DFT results

Within PBEsol on rescaled r2SCAN geometries, a free-standing 1.78 nm thick (0001) film of Re (rhenium) in P63/mmc, hexagonal (8-monolayer film, J ∥ [1-100], 300 K) (remark: not checked against measurements) is found to have a Sharvin conductance per unit width with E_F shifted by -0.2 eV of 31.2 G₀/nm, a Sharvin conductance per unit width with E_F shifted by -0.1 eV of 27.7 G₀/nm, a Sharvin conductance per unit width with E_F shifted by +0.1 eV of 23.5 G₀/nm and a Sharvin conductance per unit width with E_F shifted by +0.2 eV of 24.2 G₀/nm.
Within r2SCAN + harmonic transition-state theory, a vacant oxygen site near the boundary between the HfO2 overlayer and gallium-terminated GaAs(001) (0.1 Å into the GaAs from interface 1, the upper cation-terminated (001) face of GaAs against HfO2, total charge 0, reaction: the O vacancy + H2 → 2 H on its cations) (remark: one path at one site in one model; only H's modes are counted; no tunnelling; not checked against measurements) is found to have a forward-rate isotope ratio, H over D, at T = 125 °C of 2.6 and a forward-rate isotope ratio, H over D, at T = 400 °C of 2.2.
the reaction Al(CH3CH(CH2)CH3)2* + Ti(N(CH3)2)2Cl2* → Al(CH3CH(CH2)CH3)2Cl* + Ti(N(CH3)2)2Cl* on Al-terminated Al3Ti(110) was studied in harmonic transition-state theory on rev-vdW-DF2 (remark: this method missed its lab check on barriers; close to its periodic image, so may depend on the cell's size; only an estimate, as no saddle converged), where its log10 of the forward rate constant in s⁻¹ at 200 °C, per site at unit coverages equals 5.2, its log10 of the forward rate constant in s⁻¹ at 300 °C, per site at unit coverages equals 6.6, its log10 of the forward rate constant in s⁻¹ at 400 °C, per site at unit coverages equals 7.5 and its log10 of the reverse rate constant in s⁻¹ at 300 °C, per site at unit coverages equals 6.0.
Within r2SCAN with HSE06 band edges + a polaron self-interaction correction, copper on the aluminum site (Cu_{Al}) in Ga3AlP4 in P-43m, cubic (chemically ordered alloy) (remark: less sure for a partly filled d or f shell; may be too deep; a charge may not be stable; this method missed its lab check) is found to have a (1−/2−) level relative to the valence band maximum of 1.14 eV and a (1−/2−) level's depth below the conduction band minimum of 1.15 eV.
A C atom (in C2H4; bonded to 2 H and C, and to Si of the surface) of reacted C2H4 (inserted into a surface Ge-Si bond) on Si0.5Ge0.5(100)-(2×1) with the dangling bond of every dimer atom saturated by one Cl (surface coverage 0.82 nm⁻²) was studied in r2SCAN ΔSCF on r2SCAN+rVV10 geometries (remark: not checked against measurements; one random arrangement of the alloy; other products may be lower), where its C 1s binding energy minus that of C bonded to 2 H and C in gaseous C2H4 equals -1.18 eV, its initial-state C 1s binding energy shift with respect to C bound to 2 H and another C in gaseous C2H4 equals 1.33 eV and its final-state contribution to the C 1s core-level shift relative to C bonded to 2 H and C in gas-phase C2H4 equals -2.51 eV.
Within r²SCAN, Al on La's site next to N on O's site in hexagonal La2O3 in P-3m1 (charge -1, at a 4-fold site of O, C1 but nearly Cs symmetry) is found to have a N–Al bond length at the defect of 1.863 Å, a mean separation of the defect's aluminum atom from 3 neighbouring oxygen atoms of 1.825 Å and a net μ_spin of 0 Bohr magnetons.
Within LAK on r2SCAN geometries, a Ga atom (with a share of the trapped electrons; neighbours O at 1.87, 1.87 and 1.88 Å; nearest metal Ga at 2.44 Å; 1.56 Å from the defect) at an O vacancy (charge 0; the missing O was bonded to 2 Ga and 1 Zn; nearest metals Ga at 1.6 Å, Ga at 1.7 Å, Zn at 2.7 Å, Ga at 3.4 Å and Zn at 3.5 Å) in a-InGaZnO (In:Ga:Zn = 2:3:1) (remark: such values missed their lab check; a learned potential made the glass) is found to have a ⁷¹Ga quadrupolar coupling constant C_Q of -19.8 MHz and an asymmetry parameter of the nuclear quadrupole interaction of 0.55.
The recoil ejection of HF from the surface of α-cristobalite SiO2(101) with 4.9 single silanols per nm², then modified (added HF: 3.7 per nm²) (kick along the outward normal to the group HF as a whole, which has no covalent bonds to the surface and whose F lies 0.45 Å below the highest atom, 1.63 nm² cell at 0 K) was studied in r2SCAN molecular dynamics (remark: not checked against measurements), where its estimated outward kinetic energy of the ejected FH(OH2) after a recoil of 1.436 eV equals 0.04 eV, its estimated outward kinetic energy of the ejected FH(OH2) after a recoil of 1.789 eV equals 0.26 eV, its estimated outward kinetic energy of the ejected FH(OH2) after a recoil of 1.913 eV equals 0.29 eV and its estimated outward kinetic energy of the ejected HF after a recoil of 2.165 eV equals 0.44 eV.
An ordered monolayer of the alkyne C12H5F17 (R-C≡CH → RCC* + ½ H2, R = 1H,1H,2H,2H-perfluorodecyl) on pristine (111) facet of Al (packing density 3.63 molecules/nm², 1 per supercell) was studied in optB88-vdW on rev-vdW-DF2 geometries (remark: this kind of calculation missed its lab check; such changes were mostly too negative; noisy by about 0.05 eV; a thicker slab binds a little more weakly), where its work function change upon coating equals 0.54 eV.
Within HSE06, the silicon-silicon pair (Si_{Zr}–Si_{Zr}) in monoclinic zirconium dioxide in P21/c, monoclinic (charge +1, spin 1/2, about C1 symmetry, nucleus: Si with 6 O at 1.77 to 1.90 Å, part of the defect, 5.01 Å from the atom with the most spin) (remark: the isotropic part lacks core polarization) is found to have an isotropic hyperfine interaction with the ²⁹Si nucleus of -0.21 MHz and a b(²⁹Si) (A∥ = a + 2b) of -0.23 MHz.
The reaction B-N + H2S → B-SH + H-N of one molecule with one B-N bond in a-BN (sp²) (minimum over the sampled bonds of this type) was studied in r2SCAN+rVV10 (remark: this method missed its lab check on reaction energies; the glass is a bond-switching model), where its Δ_rE relative to the infinitely separated molecule and glass, negative if exoergic equals -2.03 eV.
the reaction Rh(hfac)(CO)2* + H* → Rh(CO)2* + Hhfac* on Rh(111) precovered with 7.6 H per nm² (1.57 nm² cell, Hhfac: hexafluoroacetylacetone (enol), hfac: hexafluoroacetylacetonate) was studied in r2SCAN+rVV10//rev-vdW-DF2 (remark: the same calculation in rev-vdW-DF2 missed its lab check on clean surfaces' barriers; the barrier may be too low, as DFT didn't follow the whole path; DFT didn't follow the whole path; the slab's lower magnetic state isn't used), where its reaction barrier referenced to the separately adsorbed reactants equals 1.21 eV.
Within HSE06, Ir on Ba's site in rhombohedral BaTiO3 in R3m (remark: a further charge may be stable) is found to have a highest thermodynamically stable charge state of 5 e and a lowest stable charge state of -1 e.
The reaction NH2(surface) + 1/2 F2(g) → F(surface) + 1/2 N2(g) + H2(g) on GaN (10-10) slab with every top Ga bonded to one NH2 and every top N to one H, after swapping 4.1 NH2/nm² for F (surface unit cell of 0.99 nm²) was studied in r2SCAN+rVV10 (remark: not checked against measurements), where its mean reaction energy between zero coverage and this coverage equals -2.68 eV.
Within r²SCAN, cadmium on the nickel site (Cd_{Ni}) in Ni2Al3 in P-3m1, trigonal is found to have a partial charge on cadmium from Bader analysis of -1.55 e, a Cd magnetic moment of 0 Bohr magnetons, a relaxation volume ΔV_rel of 13.0 Å3, a closest Cd-Al contact of 2.52 Å and a closest Cd-Ni contact of 2.75 Å.
Within HISS, near-interface V_N, Si3N4 on the polar faces of GaN (6.0 Å into the GaN from interface 2 (N-face (000-1) GaN against Si3N4), site bonded to 4 Ga) (remark: one site in one model; the same calculation in HSE06 missed its lab check) is found to have an E(+3/+1) − E_V, with E_V of GaN of 0.84 eV, an E(+1/0) − E_V, with E_V of GaN of 3.45 eV and an E(0/-1) − E_V, with E_V of GaN of 3.54 eV.
Within r2SCAN+rVV10 on r2SCAN geometries, one impact of a neutral 5 eV Cl atom on pristine tungsten (110) surface (perpendicular impact, aimed 0.87 Å laterally from a surface W at the very top and 0.84 Å from a deeper W 2.1 Å beneath the top, 0 K slab, at the instant of greatest force on the projectile) (remark: not checked against measurements; one trajectory, not a mean) is found to have a potential energy change ΔE_pot from the resting slab and far-off projectile of 2.08 eV.
Within r²SCAN, an O atom (bonded to 4 Zn; 3.11 Å from the defect) at interstitial H (charge -1; as a hydroxyl; nearest metals Zn at 2.3 Å, Zn at 2.4 Å, Zn at 2.5 Å, In at 2.9 Å and Zn at 2.9 Å) in amorphous In-Ga-Zn oxide (In:Ga:Zn = 5:1:6) (remark: such values missed their lab check; a learned potential made the glass; it may ionize in a larger cell; metals trap two of the electrons, and in HSE06 such forms are almost never as stable as charge +1; includes a lasting rearrangement of the glass) is found to have a C_Q(¹⁷O) of -1.47 MHz and an asymmetry parameter of the nuclear quadrupole interaction of 0.55.
Within LAK on r2SCAN geometries, a Ga atom (bonded to 4 O; 2.04 Å from the defect) at an O vacancy (charge +2; the missing O was bonded to 1 In, 1 Ga and 2 Zn; nearest metals Zn at 1.9 Å, Ga at 2.0 Å, Zn at 2.4 Å, In at 2.5 Å and Ga at 3.2 Å) in amorphous InGaZnO4 (remark: such values missed their lab check; a learned potential made the glass) is found to have a ⁷¹Ga quadrupolar coupling constant C_Q of 30.9 MHz.
Within HSE06, Ga on Sn's site next to Zn on Sn's site in rutile SnO2 in P42/mnm (charge -2, spin 1/2, about Cs symmetry, nucleus: Sn with 6 O at 2.06 to 2.07 Å, 4.82 Å from the atom with the most spin, mean of 2 alike) (remark: the isotropic part lacks core polarization) is found to have an A(¹¹⁹Sn) principal value (smallest in magnitude) of 6.82 MHz, an intermediate-magnitude principal component of the tin-119 hyperfine interaction of 8.88 MHz and a largest-magnitude principal value of the ¹¹⁹Sn hyperfine tensor of 8.94 MHz.
Within transition-state theory on rev-vdW-DF2//r2SCAN+rVV10, the reaction O-H* + NbF5 → O-NbF4* + HF (first ligand exchange) on hydroxylated α-Al2O3(0001) surface bearing 15.3 bridging OH per nm² (1.37 nm² surface cell) (remark: r2SCAN+rVV10 missed its lab check on barriers; other bonds change too) is found to have a decadic logarithm of the unimolecular rate constant (s⁻¹) for reaction of the adsorbed complex at 100 °C of 2.3, a decadic logarithm of the unimolecular rate constant (s⁻¹) for reaction of the adsorbed complex at 200 °C of 4.3, a decadic logarithm of the unimolecular rate constant (s⁻¹) for reaction of the adsorbed complex at 300 °C of 5.6 and a decadic logarithm of the unimolecular rate constant (s⁻¹) for reaction of the adsorbed complex at 400 °C of 6.5.
the HCOOH* → HCOO* + H* reaction on toluene-precovered (1.1 toluene/nm²) Mo(110) (1.75 nm² surface supercell) was studied in harmonic transition-state theory on rev-vdW-DF2 (remark: this method missed its lab check on clean surfaces' barriers), where its log10 of the forward rate constant in s⁻¹ at 200 °C equals 9.1, its log10 of the forward rate constant in s⁻¹ at 300 °C equals 9.9, its log10 of the forward rate constant in s⁻¹ at 400 °C equals 10.4 and its log10 of the reverse rate constant in s⁻¹ at 300 °C, per site at unit coverages equals -1.8.
Within r2SCAN+rVV10, the band of the C-C stretch of CH3 bonded to C (mixed with the N-C stretch of CH2 bonded to C and N; the 3rd highest in wavenumber of 3 such; 2 modes per cell) at the reacting site after the step Si-H* + Hf(NEtMe)4 → Si-Hf(NEtMe)3* + HNEtMe on Si(100)-(2×1), with one H on each dimer atom (1.2 nm² cell) (remark: the product may have lower forms) is found to have a harmonic frequency ω of the band's lowest-frequency mode of 899 cm-1 and a highest harmonic frequency in the band of 904 cm-1.
S on O's site next to S on O's site in wurtzite ZnO in P63mc (charge +1, spin 1/2, about Cs symmetry, nucleus: Zn with 3 O at 1.94 to 1.95 Å and 1 S at 2.28 Å, 2.28 Å from the atom with the most spin, mean of 2 alike) was studied in HSE06 (remark: this charge is never the stable one), where its C_Q(⁶⁷Zn) equals 16.2 MHz, its nuclear quadrupole coupling asymmetry η equals 0.11, its net spin within the atom's Voronoi cell equals 0.002 electrons, its s-orbital spin population in the atom's PAW sphere equals -0.002 electrons, its site-projected net spin of p character (PAW sphere) equals -0.002 electrons and its d-orbital spin population in the atom's PAW sphere equals 0.005 electrons.
Within rev-vdW-DF2, SiH3Cl_ad on the Si termination of tetragonal MoSi2(112) already bearing Cl adatoms at an areal density of 8.1 nm⁻² (1.24 nm² surface supercell) (remark: this method missed its lab check on clean surfaces; the surface itself rearranges; the layer has a lower arrangement that the search missed; may include a further rebuilding of the surface) is found to have an adsorption energy ΔE_ads (exothermic negative) of -0.34 eV and an E_ads − E_ads(clean surface), positive if weaker of 0.00 eV.
Within r2SCAN with half a core hole, an O atom (of a hydroxyl; neighbours In at 2.15 Å (which has 6 O), In at 2.25 Å (6 O), In at 2.27 Å (6 O); H at 0.992 Å; 0.99 Å from the defect) at interstitial H (charge +1; as a hydroxyl; nearest metals In at 2.6 Å, In at 2.6 Å, In at 2.6 Å, In at 2.7 Å and In at 2.8 Å) in In2O3 with an amorphous structure (remark: such values missed their lab check; a learned potential made the glass) is found to have an O K-edge absorption onset shift relative to the same atom without the defect of 2.30 eV and an O K-edge NEXAFS centroid shift referenced to the same atom without the defect of 1.67 eV.
the first transition state in the aqueous cleavage of the Si-O bond of Si(OSiH3)2(SiH3)-OSiH3 (a cluster model of silicon's native oxide) by H3PO4 (3 further explicit waters, etchant at 1 mol/L, associative path; at this point: Si-O forms) was studied in B3LYP-D4/C-PCM, where its length of the Si–O bond to the leaving group equals 1.703 Å, its absolute value of the imaginary frequency equals 68 cm-1, its Si-O distance (forming bond) equals 2.157 Å and its angle between the forming bond and the leaving-group bond equals 179 degrees.
Helium in an interstitial position (He_{i}) in Ta2N (ditantalum nitride) in P-31m, trigonal (additional low-energy He_i geometry, neighbours Ta ×4 and N ×1, nearest pristine-lattice Ta site at 1.72 Å) was studied in r2SCAN+rVV10 on rescaled r2SCAN geometries (remark: not checked against measurements), where its ZPE-uncorrected site energy measured from the r2SCAN-preferred helium site (coordination of 3 Ta and 3 N) equals 0.10 eV.
Within r²SCAN, an O atom (bonded to 3 Ga at 1.82 to 2.01 Å) in amorphous In-Ga-Zn oxide (In:Ga:Zn = 1:4:1) (defect-free, quenched sample 6) (remark: such values missed their lab check; a learned potential made the glass) is found to have a C_Q(¹⁷O) of 3.75 MHz and an asymmetry parameter of the nuclear quadrupole interaction of 0.43.
An O atom (bonded to 2 Ga and 1 Zn at 1.83 to 1.91 Å) in Ga-Zn-O in the amorphous phase (Ga:Zn at. ratio 1:1) (defect-free quenched configuration #7) was studied in HSE06 on r2SCAN geometries (remark: such values missed their lab check; a learned potential made the glass), where its C_Q(¹⁷O) equals 6.10 MHz.
Within HSE06 ΔSCF on r2SCAN+rVV10 geometries, a C atom (in C2H6GaO; bonded to 2 H, C and Ga) of the adsorbed product of the step O-GaEt2* + H2O → O-GaEt(OH)* + C2H6 (earlier: GaEt3 binds at O-H and loses Et as C2H6) on hydroxylated β-Ga2O3(010) (5.8 terminal OH/nm², 5.8 bridging OH/nm²) (surface coverage 0.73 nm⁻²) (remark: not checked against measurements; the product may have lower forms) is found to have a C 1s core-level shift vs. C bonded to 2 H, C and Ga in gas-phase GaEt3 of -0.04 eV.
The etch step SF6(g) → 3 F (each on 1 Al) + SF3 (on 1 N) (SF6 breaking its S-F bond) on bare AlN(10-10) (0.93 nm² cell) was studied in HSE06-D3(BJ)//r2SCAN+rVV10 (remark: not checked against measurements), where its reactant adsorption energy (negative if bound) equals -0.37 eV and its product energy relative to the separated reactants equals -5.46 eV.